Task: estimate the DFT-r2SCAN result for Ti2TaC2 [C2/c].
Answer: avg. Im ε_inter for λ from 800 to 2500 nm 23

Q: What does DFT-r2SCAN give for ScZr2NiIr2Al3 [Amm2]?
A: The avg. Im ε_inter for λ from 800 to 2500 nm is 33.

Q: What does DFT-r2SCAN give for HfMoAl6 [P4/mmm]?
A: The avg. Im ε_inter for λ from 800 to 2500 nm is 19.

Q: What does DFT-r2SCAN give for ZrCuGa [P63/mmc]?
A: The avg. Im ε_inter for λ from 800 to 2500 nm is 27.

Task: estimate the DFT-r2SCAN result for Y3ScAl8 [P3m1].
Answer: avg. Im ε_inter for λ from 800 to 2500 nm 36

Task: estimate the DFT-r2SCAN result for Ta4NbGe3 [I4/mcm].
Answer: avg. Im ε_inter for λ from 800 to 2500 nm 40

Q: What does DFT-r2SCAN give for La3Ru2 [R-3c]?
A: The avg. Im ε_inter for λ from 800 to 2500 nm is 30.

Q: What does DFT-r2SCAN give for Hf2WMn3 [R-3m]?
A: The avg. Im ε_inter for λ from 800 to 2500 nm is 34.

Q: What does DFT-r2SCAN give for HfZr2InB [P4/mmm]?
A: The avg. Im ε_inter for λ from 800 to 2500 nm is 5.7.

Task: estimate the DFT-r2SCAN result for RuRhInSn [Pmmm].
Answer: avg. Im ε_inter for λ from 800 to 2500 nm 25

Q: What does DFT-r2SCAN give for YRu [P63/mmc]?
A: The avg. Im ε_inter for λ from 800 to 2500 nm is 10.

Q: What does DFT-r2SCAN give for Y5CS4 [I4/mmm]?
A: The avg. Im ε_inter for λ from 800 to 2500 nm is 12.

Task: estimate the DFT-r2SCAN result for Rh2InSn2 [Pmmn].
Answer: avg. Im ε_inter for λ from 800 to 2500 nm 31

Task: estimate the DFT-r2SCAN result for Sc2Ni3Si2 [Pbam].
Answer: avg. Im ε_inter for λ from 800 to 2500 nm 27

Q: What does DFT-r2SCAN give for Ag4Te2S [C2/m]?
A: The avg. Im ε_inter for λ from 800 to 2500 nm is 7.2.

Q: What does DFT-r2SCAN give for Ca3La3Si4 [Amm2]?
A: The avg. Im ε_inter for λ from 800 to 2500 nm is 14.